Calculated properties

F on C's site next to Si on C's site in 4H-SiC in P63mc (4H polytype, charge 0, spin 1/2, on the quasi-cubic site of C and the quasi-cubic site of C, about C1 symmetry, nucleus: Si with 4 Si at 2.17 to 2.21 Å, part of the defect, 3.51 Å from the atom with the most spin) was studied in r2SCAN on HSE06 geometries (remark: the isotropic part lacks core polarization), where its isotropic hyperfine interaction with the ²⁹Si nucleus equals -14.9 MHz and its A_dip(²⁹Si) (A∥ = A_iso + 2A_dip) equals -2.08 MHz. Within RPBE//rev-vdW-DF2, the reaction Ir(hfac)(CO)2* → Ir(CF3C(O)CC(CF3)O)(CO)2* + H* on Ir(111) precovered with 23.0 B per nm² (1.61 nm² cell, hfac: hexafluoroacetylacetonate) (remark: the surface itself rearranges; the layer rearranges into a higher form than its reference, and a lower one may exist; the layer has a lower arrangement that the search missed; the search may have missed a lower arrangement of the layer) is found to have a transition-state energy relative to the adsorbed reactant of 1.95 eV. A gold interstitial in sphalerite (ZnS) was studied in DFT-HSE06 (remark: a lower state may be missing; a charge may not be stable; this method missed its lab check on levels), where its zero-phonon energy for hole capture at a centre of charge 0 equals 3.02 eV, its relaxation energy for hole capture in charge state 0 equals 0.79 eV, its average phonon energy for hole capture in charge state 0 equals 25 meV, its classical hole capture barrier (q = 0) equals 1.60 eV, its peak emission energy E_em for hole capture at charge 0 (if radiative) equals 2.24 eV and its luminescence band width at room temperature for capture of a hole by the defect with charge 0 equals 0.49 eV. A sodium-on-aluminum substitution in α-Al2O3 (charge 0, spin 1, about C1 symmetry, nucleus: Al with 6 O at 1.78 to 2.03 Å, 1.96 Å from the atom with the most spin, mean of 2 alike) was studied in DD-PBE0 on HSE06 geometries, where its ²⁷Al C_Q equals 4.78 MHz and its spin-up minus spin-down electron count in the atom's Voronoi cell equals -0.007 electrons. The zinc-antimony pair (Zn_Sn–Sb_Sn) in cassiterite (SnO2) (charge 0, spin 1/2, about Cs symmetry, nucleus: O with 2 Sn at 2.13 to 2.16 Å and 1 Zn at 2.27 Å, with the most spin) was studied in DD-PBE0 on HSE06 geometries, where its isotropic ¹⁷O HFCC equals -50.9 MHz, its ¹⁷O dipolar hyperfine coupling T (A∥ = a_iso + 2T) equals -133 MHz, its eQV_zz/h at the ¹⁷O nucleus equals -14.0 MHz and its spin-up minus spin-down electron count in the atom's Voronoi cell equals 0.918 electrons. A Zn atom (bonded to 4 O; 3.13 Å from the defect) at an O vacancy holding one H (charge +1; as H on metal; the missing O was bonded to 1 In, 1 Ga and 1 Zn; nearest metals Ga at 2.1 Å, Zn at 2.1 Å, In at 2.7 Å, Ga at 2.7 Å and Zn at 3.1 Å) in amorphous InGaZnO_x (In/Ga/Zn molar ratio 1/4/1) was studied in DFT-r2SCAN (remark: such values missed their lab check; a learned potential made the glass), where its C_Q(⁶⁷Zn) equals -18.1 MHz and its electric-field-gradient (EFG) asymmetry η equals 0.50. An osmium-on-silicon substitution in TiSi2 in Cmcm (most favorable crystallographically distinct site, rich conditions limited only by the pure elements or spontaneous vacancies, no other intermetallics or compounds included) was studied in RPBE on r2SCAN geometries (remark: not checked against measurements), where its Os impurity formation energy in the Ti-rich limit, referenced to bulk Os equals -0.24 eV and its Os impurity formation energy in the Si-rich limit, referenced to bulk Os equals 0.45 eV. Within DD-RSH-CAM, an antimony-on-zinc substitution in MgZn3Se4 in P-43m (atomically ordered alloy) is found to have a most positive stable charge state of 3 e and a lowest stable charge state of -1 e. Within r2SCAN+rVV10, a bilayer of GaSe-type GaInS2 (S-Ga-In-S from the bottom) on PtSe2 in AbC CaaC stacking (bottom-up stacking notation, uppercase anions, strained into a commensurate 1×1 cell) (remark: not checked against measurements) is found to have an energy relative to AbC AbbA stacking of 78.60 meV per unit cell, a spacing of the atomic planes bounding the van der Waals gap of 3.830 angstrom and a potential step ΔV (upper minus lower vacuum) of -349.1 mV. Within r2SCAN on r2SCAN+rVV10 geometries, the reaction Ga-O + H2O → Ga-OH + H-O of one molecule with one Ga-O bond in non-crystalline InGaZnO4 (site: 1.87 Å Ga–O bond (typical), attacked Ga CN 5 (O), leaving O with 1 Ga, 2 Zn and 1 In neighbours at 103°, 106° and 131° to the bond) (remark: not checked against measurements; a learned potential made the glass; other bonds change too; the search is unsure in glasses with a metal) is found to have an energy of the unreacted molecule adjacent to the bond vs. the isolated molecule and guest-free glass of -0.03 eV. Within DFT-HSE06, interstitial Pt in B-Nb2O5 in C2/c (remark: this charge state isn't settled) is found to have a r_min(Pt–O), charge state q = +6 of 1.89 angstrom, a r_min(Pt–O), charge state q = +5 of 1.89 angstrom, a r_min(Pt–O), charge state q = +4 of 1.95 angstrom and a r_min(Pt–O), charge state q = +2 of 1.99 angstrom. Within HSE06 (relaxed in HSE06), the Cl dopant at the O site of amorphous Ga-Zn-O with cation ratio Ga:Zn = 1:2 (averaged over sites) (remark: a learned potential made the glass; not checked against measurements) is found to have a Fermi level, counted upwards from the conduction band minimum, at which the ion takes two electrons and parts into a neutral O vacancy and a distant ion (charge +1) of 0.00 eV. Within DFT-PBEsol, Ta solute substituting for Pt at the 60° dislocation with Burgers vector 1/2⟨110⟩ in Pt in Fm-3m (Burgers vector b = 1/2⟨110⟩, ξ = ⟨110⟩, glide on (111), linear defect density of 1 per 8.3 Å) is found to have a nearest-neighbor distance of Ta at the dislocation core of 2.67 angstrom, a Löwdin atomic charge of Ta at the dislocation core of 0.24 e, a distance r from the core center, most stable site of 4.8 angstrom and an excess Voronoi cell volume at its preferred segregation site in the solute-free core of 2.7 %. A bromine-on-oxygen substitution in α-quartz GeO2 was studied in DFT-r2SCAN, where its number of unpaired spins in charge state +3 equals 0.0, its number of unpaired spins in charge state +1 equals 0.0, its number of unpaired spins in charge state 0 equals 1 and its number of unpaired spins in charge state -1 equals 0.0. the entrance-channel complex of the gas-phase SiH3N(CH3)2 + CH3C(O)OH → SiH3OC(CH3)(O) + HN(CH3)2 protolysis (multiplicity: singlet) was studied in PW6B95-D3(BJ)//ωB97X-D3(BJ) (remark: not checked against measurements), where its ΔH(298 K) relative to separated reactants equals -32.4 kJ mol⁻¹. A free-standing 0.93 nm diameter [001] nanowire of PdSi in Pnma (28 atoms per repeat, as Pd14Si14, 300 K, current along the wire) was studied in PBEsol + non-self-consistent spin-orbit coupling on rescaled r2SCAN geometries (remark: not checked against measurements; partly reconstructed from the ideal cut), where its ballistic-limit conductance (chemical potential shift Δμ = -0.2 eV) equals 1.99 G₀, its ballistic-limit conductance (chemical potential shift Δμ = -0.1 eV) equals 1.96 G₀, its ballistic-limit conductance (chemical potential shift Δμ = +0.1 eV) equals 1.98 G₀ and its ballistic-limit conductance (chemical potential shift Δμ = +0.2 eV) equals 2.62 G₀. The etch step *GaCl2 + Cl2(g) → *GaCl2-Cl + Cl (on 1 As), where Cl is shared with Ga (Cl2 splitting its Cl-Cl bond; once the site has reacted with 2 Cl2) on bare GaAs(110) slab (computational cell spanning 1.35 nm² in the surface plane) was studied in HSE06-D3(BJ)//r2SCAN+rVV10 (remark: not checked against measurements; a barrierless path may exist; a higher saddle may lie on the way; a lower path may exist; the molecule first splits at other atoms; the saddle covers only a later part of the step), where its activation energy barrier with the start of the path taken as zero equals 0.31 eV and its transition-state energy relative to the separated reactants equals -3.06 eV. the dissociation of adsorbed SiH2Cl2 into adsorbed SiH2Cl and adsorbed Cl on the Si-terminated (110) surface of Mo3Si precovered with 8.9 Cl per nm² (1.35 nm² of surface per periodic cell) was studied in r2SCAN+rVV10//rev-vdW-DF2 (remark: the same calculation in rev-vdW-DF2 missed its lab check on clean surfaces' barriers; the layer rearranges into a higher form than its reference, and a lower one may exist; DFT didn't follow the whole path; it binds differently on the clean surface), where its transition-state destabilization relative to the clean surface, both energies referenced to the gas (positive = less stable) equals 4.19 eV. a C vacancy with added 2 H near the interface of nitrided SiO2 on the polar faces of 4H-SiC (3.8 Å into the 4H-SiC from interface 1, the Si face, (0001), of 4H-SiC against nitrided SiO2) was studied in HISS (remark: one site in one model; not checked against measurements), where its total binding energy with respect to 2 isolated H atoms (positive = stable), with the charge state held at +2 equals 4.92 eV, its total binding energy with respect to 2 isolated H atoms (positive = stable), with the charge state held at +1 equals 4.92 eV, its total binding energy with respect to 2 isolated H atoms (positive = stable), with the charge state held at 0 equals 4.96 eV, its total binding energy with respect to 2 isolated H atoms (positive = stable), with the charge state held at -1 equals 4.62 eV, its total binding energy with respect to 2 isolated H atoms (positive = stable), with the charge state held at -2 equals 4.03 eV and its binding energy (positive if bound) relative to 2 free H atoms (Fermi level at the VBM of 4H-SiC) equals 4.92 eV. Within DD-PBE0 on HSE06 geometries, the titanium-nitrogen pair (Ti_Hf–N_O) in monoclinic HfO2 (charge +2, spin 1/2, on the O site with 3 Hf at a mean 2.08 Å, about C1 symmetry, nucleus: Hf with 7 O at 2.06 to 2.26 Å, 3.1 Å from the atom with the most spin) is found to have a spin-up minus spin-down electron count in the atom's Voronoi cell of 0.006 electrons. An H atom (of a hydroxyl; nearest O at 1.019 and 1.53 Å; its O has Ga at 1.98 Å (which has 5 O), Zn at 1.98 Å (4 O), Zn at 2.00 Å (4 O)) at interstitial H (charge +1; as a hydroxyl; nearest metals Zn at 2.3 Å, Ga at 2.3 Å, Zn at 2.4 Å, Ga at 2.6 Å and Ga at 2.6 Å) in amorphous gallium zinc oxide with an atomic Ga:Zn ratio of 1:1 was studied in DFT-r2SCAN (remark: such values missed their lab check, which had only other elements; a learned potential made the glass), where its ²H C_Q equals 0.149 MHz and its electric-field-gradient (EFG) asymmetry η equals 0.04. TaBr5* → TaBr4* + Br* on H-precovered, Al-terminated Al3Ta(110) (17.2 H/nm²) (1.4 nm² of surface per periodic cell) was studied in r2SCAN+rVV10//rev-vdW-DF2 (remark: the same calculation in rev-vdW-DF2 missed its lab check on clean surfaces' barriers; the surface itself rearranges; the layer rearranges into a higher form than its reference, and a lower one may exist; it may split as it lands; the saddle has no imaginary mode on a rigid slab; the search may have missed a lower arrangement of the layer; may include a further rebuilding of the surface; the saddle is mainly another motion than the bond's breaking), where its transition-state energy relative to the adsorbed reactant equals 0.16 eV. Within DFT-HSE06, interstitial H near the Al2O3/Si(001) interface (0.8 Å deep in a-Al2O3 beyond interface no. 2 (lower Si(001) face), attached to 1 O at charge state +1, to 1 Si at charge state -1) (remark: one site in one model; one charge is only metastable; the defect moves or rebonds away from this site; its depth differs with its charge; this method missed its lab check) is found to have an energy of the 0/-1 charge transition level above the valence-band maximum of silicon of -0.83 eV, a distance of the (0/-1) trap level below E_C of Si of 1.96 eV, a defect level (0/-1) above E_V of a-Al2O3 of 2.53 eV and an E_C − E_t (0/-1, a-Al2O3) of 2.91 eV. The aluminum-aluminum pair (Al_Si–Al_Si) in sinoite (Si2N2O) (charge -1, spin 1/2, about C1 symmetry, nucleus: Si with 1 O at 1.63 Å and 3 N at 1.71 to 1.73 Å, 4.33 Å from the atom with the most spin) was studied in DD-PBE0 on HSE06 geometries (remark: the isotropic part lacks core polarization), where its isotropic hyperfine interaction with the ²⁹Si nucleus equals -4.20 MHz and its A_dip(²⁹Si) (A∥ = A_iso + 2A_dip) equals -0.62 MHz. An osmium-on-zirconium substitution in monoclinic ZrO2 in P2_1/c (charge +3, spin 1/2, about C1 symmetry, nucleus: Zr with 7 O at 2.04 to 2.30 Å, 3.48 Å from the atom with the most spin) was studied in DFT-HSE06 (remark: hardly checked against measurements for such a metal; the isotropic part lacks core polarization), where its ⁹¹Zr anisotropic hyperfine coupling constant b (A∥ = a + 2b) equals -2.06 MHz. a zero-bias junction of w-ZnO(0001) with Zr-terminated ZrN(111) on both sides (thickness 8 cation planes, NaCl-type ZrN strained to the film, monodomain) was studied in LDA on r2SCAN+rVV10 geometries (remark: the same calculation in r2SCAN+rVV10 missed its lab check; an interface reacted; sensitive to the k-mesh; a band edge is near the Fermi level in r2SCAN+rVV10, so carriers may spill into the film; includes any change in the interface's bonding), where its ΔΦ_B for electrons (P away from electrode − P toward electrode) equals 0.01 eV. SiF3N(CH3)2 on the Si/Ti-terminated (0001) surface of Ti5Si3 was studied in detailed balance with unit sticking on r2SCAN+rVV10//rev-vdW-DF2 (remark: the same calculation in rev-vdW-DF2 missed its lab check on binding energies; run without spin, with rev-vdW-DF2's change with spin added; the program warned about an electronic state), where its common logarithm of the desorption rate coefficient k_des in s⁻¹ at 200 °C equals -4.8, its common logarithm of the desorption rate coefficient k_des in s⁻¹ at 300 °C equals -0.7 and its common logarithm of the desorption rate coefficient k_des in s⁻¹ at 400 °C equals 2.2. The etch step (*N)2(*NH)SiF + HF(g) → (*N)2SiF2···*NH2 (HF adding across the Si-N back bond (to *NH); biaxially strained by +4%) on NH2/NH-terminated β-Si3N4(0001) (6.0 NH2/nm², 6.0 NH/nm²) (computational cell spanning 1.62 nm² in the surface plane) was studied in transition-state theory on RPBE//r2SCAN+rVV10 (remark: r2SCAN+rVV10 missed its lab check on barriers; a higher saddle may lie on the way), where its log10 of the forward rate constant (s⁻¹) at 25 °C, starting from the adsorbed reactant equals -14.3, its log10 of the forward rate constant (s⁻¹) at 250 °C, starting from the adsorbed reactant equals -2.8 and its log10 of the forward rate constant (s⁻¹) at 600 °C, starting from the adsorbed reactant equals 3.2. Within DFT-r2SCAN, an O atom (bonded to 1 Ga and 3 Zn; to 1 Ga and 2 Zn without the defect; 3.13 Å from the defect) at an O vacancy with one H 2.3 Å away (charge -1; as H on metal; the missing O was bonded to 2 Ga and 1 Zn; the metals nearest to the vacant site are Ga at 1.6 Å, Ga at 1.8 Å, Zn at 2.5 Å, Zn at 2.9 Å and Zn at 3.3 Å) in amorphous gallium zinc oxide with an atomic Ga:Zn ratio of 1:5 (remark: such values missed their lab check; a learned potential made the glass; metals trap two of the electrons, and in HSE06 such forms are almost never as stable as charge +1) is found to have a ¹⁷O quadrupolar coupling constant C_Q of 3.92 MHz and an electric-field-gradient (EFG) asymmetry η of 0.03. Within HSE06 on r2SCAN+rVV10 geometries, Zn,Mo-codoped polar orthorhombic ZrO2 (Pca2₁) with 6.25% Zn and 6.25% Mo on the cation sites (stress-free, single Zr28Zn2Mo2O64 special quasirandom structure, collective polarization reversal through the Pbcm intermediate with oxygen crossing the cation planes) is found to have a calculated bandgap energy (at the transition state) of 3.22 eV. Within HISS, an N dangling bond (backed by two Si) near the interface of Si2N2O on Si(001) (4.7 Å into the amorphous Si2N2O from interface 2, total charge 0, reaction: N• + H2 → N-H + H) (remark: one path at one site in one model; the released atom ends up bonded, not free; not checked against measurements) is found to have an energy of the reaction-path end point relative to the neutral dangling bond and H2 at infinite separation of -0.32 eV. Within a mean-field microkinetic model on rev-vdW-DF2 (worse than guessing on published processes), thermal ALD of Al3Ti on Al-terminated Al3Ti(110) from Ti(N(CH3)2)4, then Al(CH3)3, then H2 (doses: 10 Pa for 2 s then 100 Pa for 10 s then 100 Pa for 10 s, with 5 s purges) (remark: this model missed its lab check; the model has no sink for the precursor's carbon, so any that stays limits growth; saturation is unsure, as dense layers rebuild the surface; no growth of Al3Ti, with solid TiC favoured; that may be false, as this functional puts deposition too far uphill) is found to have a net Al deposition per ALD cycle at 100 °C of -0.0053 atoms/nm², a net Ti deposition per ALD cycle at 100 °C of 0.00 atoms/nm², a net Al deposition per ALD cycle at 200 °C of -0.017 atoms/nm² and a net Ti deposition per ALD cycle at 200 °C of 0.00 atoms/nm².